Computed values

DFT (r2SCAN) gives an O atom (bonded to 1 In, 1 Ga and 1 Zn; 3.48 Å from the defect) at interstitial H (charge +1; as a hydroxyl; nearest metals In at 2.7 Å, In at 2.8 Å, Zn at 2.9 Å, Zn at 2.9 Å and Ga at 3.1 Å) in amorphous mixed oxide of indium, gallium and zinc in the atomic proportions 1:1:2 (remark: such values missed their lab check; a learned potential made the glass) a quadrupole coupling C_Q of ¹⁷O of 5.51 MHz and a field-gradient asymmetry η of 0.48. transition-state theory on r2SCAN+rVV10 predicts that the reaction Si-O + HCl → Si-Cl + H-O of one molecule with one Si-O bond in borophosphosilicate glass (BPSG) with 3 B and 2 P atoms per 14 Si atoms (Si<sub>28</sub>B<sub>6</sub>P<sub>4</sub>O<sub>75</sub> cell) (one bond selected for low E<sub>TS</sub>, r = 1.61 Å, CN(attacked Si) = 4 O, CN(leaving O) = 2 Si, θ(Si–O–Si) = 140°) (remark: not checked against measurements; the glass is a bond-switching model; may be several orders of magnitude too high; the highest of 2 saddles; the attacked bond doesn't fully break; no tunnelling or back reaction) has a log10 of the rate constant in s⁻¹ (once the molecule is beside the bond, 25 °C) of -5.0 and a log10 of the rate per bond in s⁻¹ (in equilibrium with the gas at 1 bar, 25 °C) of -13.1. DFT (r2SCAN) gives the Sc-H pair (Sc<sub>Hf</sub>–H<sub>i</sub>) in orthorhombic hafnium oxide (#29) (charge -2, C1 symmetry, local vibrational mode: the 2nd highest of 3) a harmonic wavenumber of 1369 cm-1 and a harmonic wavenumber (D in place of the defect's H) of 985 cm-1. hybrid DFT (HSE06) gives interstitial O near the interface of amorphous Al2O3 on amorphous InGa3Zn2O8 (2.2 Å into the amorphous InGa3Zn2O8 from interface 1, bonded to 1 Al + 1 In + 1 Zn at charge +2, bonded to 2 Al + 1 Ga + 1 Zn at charge -2) (remark: one site in one model; its depth differs with its charge) a net spin moment (charge state -1) of 1 μB, a length of the O atom's shortest bond, to Al (charge state -1) of 1.885 Å, an intrinsic atomic orbital (IAO) charge of the O atom (charge state -1) of -0.57 e and a largest Hirshfeld spin of one atom, on O (charge state -1) of 0.61 μB. rev-vdW-DF2 gives the band of the N-H stretch of weakly hydrogen-bonded NH bonded to three Al (the higher in wavenumber of 2 such; one mode per cell) at the reacting site after the step O-H* + MoO2Cl2 → O-MoO2Cl* + HCl on AlN(10-10), with one OH on each top Al and one H on each top N (0.9 nm² cell) (remark: the product may have lower forms) a harmonic wavenumber of 3282 cm-1. DFT (LDA) predicts that Gd,Ti-codoped polar orthorhombic (Pca2_1) Hf<sub>0.5</sub>Zr<sub>0.5</sub>O<sub>2</sub> with Gd on 6.25% and Ti on 3.12% of the cation sites and compensating vacancies on 1.56% of the O sites (relaxed lattice parameters and positions (zero stress), one Zr<sub>15</sub>Hf<sub>14</sub>Gd<sub>2</sub>TiO<sub>63</sub> SQS, no configurational averaging) has a mean static permittivity (at fixed strain) of 24.6, a static permittivity along the long axis a (at fixed strain) of 20.7, a static permittivity along b (at fixed strain) of 25.6 and a static permittivity along the polar axis c (at fixed strain) of 27.4. ωB97X-D3(BJ) predicts that the reactant complex (RC) for the abstraction Ta(CH<sub>3</sub>)<sub>3</sub>Cl<sub>2</sub>(g) + GeH<sub>3</sub>(g) → Ta(CH<sub>3</sub>)<sub>3</sub>Cl(g) + GeH<sub>3</sub>Cl(g) (multiplicity = 2) has a Ta-Cl distance (bond that the reaction breaks) of 2.40 Å, a Ta-Cl Mayer bond order (bond that the reaction breaks) of 0.93, a Ge-Cl distance (bond that the reaction forms) of 2.91 Å and a Ge-Cl Mayer bond order (bond that the reaction forms) of 0.16. r2SCAN with HSE06 band edges predicts that interstitial Fe in rutile MgF2 (P42/mnm) (remark: a lower state may be missing; an unsure finite-size correction; such peaks were too low in GaN) has an emission peak if radiative (hole capture at charge +1) of 3.78 eV.